When gaseous BeMe (name: methylberyllium) is calculated with ωB97M-V//ωB97X-D3(BJ), the Be 2s contribution to the orbital from which the electron is removed in vertical ionisation is 67 %, the C 2p contribution to the orbital from which the electron is removed in vertical ionisation is 10 %, the C 2s contribution to the orbital from which the electron is removed in vertical ionisation is 5 %, the proportion of the orbital losing an electron on vertical ionization that is not described by the free atoms' occupied shells is 18 % and the √⟨r²⟩ of the orbital emptied upon vertical ionization is 1.6 Å.